First-principles data

Si dangling-bond defect with O_3 back-bonding near the interface of nitrided SiO2 on Si0.75Ge0.25(110) under strain to Si, 6.1 Å into the amorphous SiO2 from interface 1, total charge 0, reaction: Si• + H2O → Si-OH + H
functional: HISS
remark: one path at one site in one model; the bonds that change differ from those named; only one step of a longer route, starting from an intermediate; not checked against measurements
saddle-point energy relative to the neutral dangling bond and H2O at infinite separation: 0.45 eV